First-principles data

Within r²SCAN+rVV10, HfO2:(La,Ta) in the polar Pca2₁ phase, on 6.25% and 6.25% of cation sites respectively ((001) film, 0% biaxial strain, Hf28La2Ta2O64 SQS cell, single domain, axis 1 = long axis, axis 3 ∥ P (fluorite reference)) (remark: not checked against measurements) is found to have an e33 of -1.56 C/m2, an e31 of -1.83 C/m2, an e32 of -1.44 C/m2, an e15 of -0.26 C/m2 and an e24 of 0.67 C/m2. wurtzite GaN with Mg on 4.17% of the cation sites and Ti on 4.17% of the cation sites (stress-free, one quasi-random Ga44Mg2Ti2N48 cell, single domain) was studied in DFT (LDA) (remark: not checked against measurements), where its e33 equals 0.89 C/m2, its e31 equals -0.45 C/m2, its e15 equals -0.30 C/m2 and its effective piezoelectric stress coefficient e31,f of a clamped film equals -0.70 C/m2. Within DFT-PBEsol, wurtzite GaN co-doped with Li (8.33% of cation sites) and Si (16.7% of cation sites) (single-domain, fully relaxed Ga36Si8Li4N48 supercell, one special quasi-random structure) (remark: not checked against measurements) is found to have an e33 of 0.78 C/m2, an e31 of -0.37 C/m2, an e15 of -0.28 C/m2 and an effective piezoelectric stress coefficient e31,f of a clamped film of -0.56 C/m2. HfO2 in the polar orthorhombic Pca2₁ phase with Al on 12.5% of the cation sublattice, layered by filling adjacent cation planes ⊥ b in turn, and charge-compensating vacancies on 3.12% of O sites (stress-free Hf28Al4O62 cell, monodomain, 1 = long axis, 3 = polarization direction with fluorite as the nonpolar reference) was studied in DFT-PBEsol (remark: not checked against measurements), where its e33 equals -1.43 C/m2, its e31 equals -1.33 C/m2, its e32 equals -1.24 C/m2, its e15 equals -0.33 C/m2 and its e24 equals 0.50 C/m2. Y-substituted wurtzite AlN (33.3% cation-site substitution) (single-domain, fully relaxed Al32Y16N48 supercell, one special quasi-random structure) was studied in DFT-HSE06 (remark: not checked against measurements), where its e33 equals 2.13 C/m2, its e31 equals -0.81 C/m2, its e15 equals -0.40 C/m2 and its effective piezoelectric stress coefficient e31,f of a clamped film equals -1.97 C/m2. Within DFT-r2SCAN, wurtzite AlN with Mg on 16.7% of the cation sites and Zr on 16.7% of the cation sites (stress-free, one quasi-random Al32Mg8Zr8N48 cell, single domain) (remark: not checked against measurements) is found to have an e33 of 2.29 C/m2, an e31 of -0.67 C/m2, an e15 of -0.29 C/m2 and an effective piezoelectric stress coefficient e31,f of a clamped film of -1.83 C/m2. Within DFT-HSE06, wurtzite Al0.75Sc0.25N co-doped with Zn (4.17% of cation sites) and Hf (4.17% of cation sites) (single-domain, fully relaxed Al32Sc12Hf2Zn2N48 supercell, one special quasi-random structure) (remark: not checked against measurements) is found to have an e33 of 2.35 C/m2, an e31 of -0.69 C/m2, an e15 of -0.28 C/m2 and an effective piezoelectric stress coefficient e31,f of a clamped film of -2.04 C/m2. wurtzite AlN co-doped with Ca (8.33% of cation sites) and Hf (8.33% of cation sites) ((0001) film, -1% epitaxial strain, one Al40Ca4Hf4N48 SQS supercell, single-domain state) was studied in r²SCAN+rVV10 (remark: not checked against measurements), where its e33 equals 1.49 C/m2, its e31 equals -0.69 C/m2, its e15 equals -0.42 C/m2 and its effective piezoelectric stress coefficient e31,f of a clamped film equals -1.26 C/m2. La-substituted wurtzite GaN (8.33% cation-site substitution) ((0001) film, -1% epitaxial strain, one Ga44La4N48 SQS supercell, single-domain state) was studied in DFT (LDA) (remark: not checked against measurements), where its e33 equals 0.86 C/m2, its e31 equals -0.61 C/m2, its e15 equals -0.46 C/m2 and its effective piezoelectric stress coefficient e31,f of a clamped film equals -0.89 C/m2. Within r²SCAN+rVV10, polar orthorhombic (Pca21) ZrO2 with Ga on 12.5% of the cation sites and compensating vacancies on 3.12% of the O sites ((001) film at 0% biaxial strain, one quasi-random Zr28Ga4O62 cell, single domain, axis 1 the long one and 3 along the polarization as counted from fluorite) (remark: not checked against measurements; the polar phase is strongly distorted) is found to have an e33 of -1.22 C/m2, an e31 of 0.67 C/m2, an e32 of -2.24 C/m2, an e15 of -0.02 C/m2 and an e24 of 0.86 C/m2. polar orthorhombic (Pca21) HfO2 with Ce on 6.25% of the cation sites ((111) film at +1% biaxial strain, one quasi-random Hf30Ce2O64 cell, single domain, axis 1 the long one and 3 along the polarization as counted from fluorite) was studied in DFT-r2SCAN (remark: not checked against measurements), where its e33 equals -1.31 C/m2, its e31 equals -2.24 C/m2, its e32 equals -1.54 C/m2, its e15 equals -0.36 C/m2 and its e24 equals 0.61 C/m2. Within DFT-r2SCAN, wurtzite GaN co-doped with Mg (8.33% of cation sites) and Sn (8.33% of cation sites) (single-domain, fully relaxed Ga40Mg4Sn4N48 supercell, one special quasi-random structure) (remark: not checked against measurements) is found to have an e33 of 0.91 C/m2, an e31 of -0.46 C/m2, an e15 of -0.31 C/m2 and an effective piezoelectric stress coefficient e31,f of a clamped film of -0.70 C/m2.